Calculated properties

formula; symmetry; case; theory; remark; result
zincblende gallium antimonide; -; gallium antisite on the antimony site neighboring a vacant antimony site (Ga_Sb–Va_Sb), most stable geometry for each charge state; HSE06; not checked against measurements; "lowest principal elastic dipole moment at charge -1 and EF = Ev (positive sign: defect expands the lattice) -14.8 eV; middle of the three eigenvalues of the elastic dipole P, charge state q = -1, Fermi level pinned at the VBM, P > 0 for expansion -4.4 eV; largest principal value of the elastic dipole tensor in charge state -1 with the Fermi level at the VBM (positive for lattice expansion) -2.4 eV"
monoclinic hafnia; -; hafnium-site barium neighboring a vacant oxygen site (Ba_Hf–Va_O), most stable geometry for each charge state; HSE06; not checked against measurements; "minimum principal component of the elastic dipole tensor for q = 0 (positive = expansive) 9.0 eV; middle principal value of the elastic dipole tensor Pij at q = 0 (positive = expands the crystal) 12.3 eV; maximum eigenvalue of the elastic dipole tensor Pij for q = 0 (positive = expansive) 22.0 eV"
wurtzite GaN; P63mc; S on N's site next to interstitial N, in its lowest form at each charge; DD-r²SCAN; "the pair may not be bound; not checked against measurements"; "lowest principal elastic dipole moment at charge +1 and EF = Ev (positive sign: defect expands the lattice) 21.1 eV; middle of the three eigenvalues of the elastic dipole P, charge state q = +1, Fermi level pinned at the VBM, P > 0 for expansion 24.6 eV; largest principal value of the elastic dipole tensor in charge state +1 with the Fermi level at the VBM (positive for lattice expansion) 34.7 eV"
4H-silicon carbide; -; carbon–silicon divacancy (Va_C–Va_Si), most stable geometry for each charge state; r2SCAN; "the spin is unsure; not checked against measurements"; "lowest principal elastic dipole moment at charge +1 and EF = Ev (positive sign: defect expands the lattice) -3.1 eV; middle of the three eigenvalues of the elastic dipole P, charge state q = +1, Fermi level pinned at the VBM, P > 0 for expansion 0.3 eV; largest principal value of the elastic dipole tensor in charge state +1 with the Fermi level at the VBM (positive for lattice expansion) 5.0 eV"
3C-gallium(III) phosphide; -; gallium-site nickel (Ni_Ga), most stable geometry for each charge state; HSE06; not checked against measurements; "lowest principal elastic dipole moment at charge -2 and EF = Ev (positive sign: defect expands the lattice) -5.2 eV; middle of the three eigenvalues of the elastic dipole P, charge state q = -2, Fermi level pinned at the VBM, P > 0 for expansion -1.9 eV; largest principal value of the elastic dipole tensor in charge state -2 with the Fermi level at the VBM (positive for lattice expansion) -1.9 eV"
sinoite (disilicon dinitride oxide); -; sulfur at an interstitial site (S_i), ground-state configuration along the migration path; HSE06; "a rival form or path lies close; not checked against measurements"; "minimum principal component of the elastic dipole tensor for q = 0 (positive = expansive) 3.2 eV; middle principal value of the elastic dipole tensor Pij at q = 0 (positive = expands the crystal) 5.6 eV; maximum eigenvalue of the elastic dipole tensor Pij for q = 0 (positive = expansive) 6.8 eV"
α-aluminum oxide; R-3c; aluminum-site calcium neighboring oxygen-site fluorine (Ca_Al–F_O), most stable geometry for each charge state; r2SCAN; "the supercell may bias an open shell's anisotropy; not checked against measurements"; "lowest principal elastic dipole moment at charge +1 and EF = Ev (positive sign: defect expands the lattice) 16.1 eV; middle of the three eigenvalues of the elastic dipole P, charge state q = +1, Fermi level pinned at the VBM, P > 0 for expansion 20.3 eV; largest principal value of the elastic dipole tensor in charge state +1 with the Fermi level at the VBM (positive for lattice expansion) 26.1 eV"
wurtzite AlN; P63mc; S on N's site next to S on N's site, in its lowest form at each charge; DD-r²SCAN; not checked against measurements; "minimum principal component of the elastic dipole tensor for q = 0 (positive = expansive) 32.8 eV; middle principal value of the elastic dipole tensor Pij at q = 0 (positive = expands the crystal) 38.8 eV; maximum eigenvalue of the elastic dipole tensor Pij for q = 0 (positive = expansive) 43.4 eV"
BN; F-43m; O on N's site next to Si on B's site, in its lowest form at each charge; DD-r²SCAN; "the pair may not be bound; not checked against measurements"; "lowest principal elastic dipole moment at charge +2 and EF = Ev (positive sign: defect expands the lattice) 16.5 eV; middle of the three eigenvalues of the elastic dipole P, charge state q = +2, Fermi level pinned at the VBM, P > 0 for expansion 21.0 eV; largest principal value of the elastic dipole tensor in charge state +2 with the Fermi level at the VBM (positive for lattice expansion) 21.0 eV"
monoclinic gallium(III) oxide; -; gallium-site calcium neighboring gallium-site iron (Ca_Ga–Fe_Ga), most stable geometry for each charge state; DD-r²SCAN; "the supercell may bias an open shell's anisotropy; not checked against measurements"; "lowest principal elastic dipole moment at charge +1 and EF = Ev (positive sign: defect expands the lattice) 8.8 eV; middle of the three eigenvalues of the elastic dipole P, charge state q = +1, Fermi level pinned at the VBM, P > 0 for expansion 9.3 eV; largest principal value of the elastic dipole tensor in charge state +1 with the Fermi level at the VBM (positive for lattice expansion) 14.3 eV"
tetragonal germania; -; germanium-site gallium neighboring germanium-site gallium (Ga_Ge–Ga_Ge), most stable geometry for each charge state; DD-r²SCAN; "the pair may not be bound; not checked against measurements"; "lowest principal elastic dipole moment at charge -2 and EF = Ev (positive sign: defect expands the lattice) 11.2 eV; middle of the three eigenvalues of the elastic dipole P, charge state q = -2, Fermi level pinned at the VBM, P > 0 for expansion 11.8 eV; largest principal value of the elastic dipole tensor in charge state -2 with the Fermi level at the VBM (positive for lattice expansion) 13.8 eV"
zinc-blende GaAs; F-43m; Ga on As's site next to Zn on Ga's site, in its lowest form at each charge; HSE06; -; "lowest principal elastic dipole moment at charge -1 and EF = Ev (positive sign: defect expands the lattice) -2.5 eV; middle of the three eigenvalues of the elastic dipole P, charge state q = -1, Fermi level pinned at the VBM, P > 0 for expansion 6.5 eV; largest principal value of the elastic dipole tensor in charge state -1 with the Fermi level at the VBM (positive for lattice expansion) 6.5 eV"
diamond cubic silicon; Fd-3m; substitutional aluminum atom neighboring chromium at an interstitial site (Al_Si–Cr_i), most stable geometry for each charge state; DD-r²SCAN; -; "minimum principal component of the elastic dipole tensor for q = 0 (positive = expansive) 6.8 eV; middle principal value of the elastic dipole tensor Pij at q = 0 (positive = expands the crystal) 6.8 eV; maximum eigenvalue of the elastic dipole tensor Pij for q = 0 (positive = expansive) 8.9 eV"
zincblende SiGe; F-43m; silicon-site niobium (Nb_Si), atomically ordered alloy, global-minimum geometry for each charge state q; HSE06; not checked against measurements; "lowest principal elastic dipole moment at charge +1 and EF = Ev (positive sign: defect expands the lattice) -9.4 eV; middle of the three eigenvalues of the elastic dipole P, charge state q = +1, Fermi level pinned at the VBM, P > 0 for expansion 5.9 eV; largest principal value of the elastic dipole tensor in charge state +1 with the Fermi level at the VBM (positive for lattice expansion) 5.9 eV"
rutile SnO2; P42/mnm; interstitial Br, in the lowest form on its migration path; HSE06; "a rival form or path lies close; not checked against measurements"; "lowest principal elastic dipole moment at charge +1 and EF = Ev (positive sign: defect expands the lattice) 15.3 eV; middle of the three eigenvalues of the elastic dipole P, charge state q = +1, Fermi level pinned at the VBM, P > 0 for expansion 30.9 eV; largest principal value of the elastic dipole tensor in charge state +1 with the Fermi level at the VBM (positive for lattice expansion) 39.2 eV"
alpha-quartz silicon dioxide; P3221; silicon-site zirconium neighboring an oxygen interstitial (Zr_Si–O_i), most stable geometry for each charge state; r2SCAN; "the supercell may bias an open shell's anisotropy; not checked against measurements"; "lowest principal elastic dipole moment at charge -1 and EF = Ev (positive sign: defect expands the lattice) 2.4 eV; middle of the three eigenvalues of the elastic dipole P, charge state q = -1, Fermi level pinned at the VBM, P > 0 for expansion 8.6 eV; largest principal value of the elastic dipole tensor in charge state -1 with the Fermi level at the VBM (positive for lattice expansion) 12.3 eV"